DFT results

At the r²SCAN+D4 level, the (100) face of monoclinic SrIn₂I₄ in C2/m (12.2 Å slab) shows a surface energy of 0.10 J m-2.

At the DFT (r2SCAN) level, the (110) surface of LaZrTe3 in C2/m (7.8 Å film) shows a surface energy of 0.49 J m-2.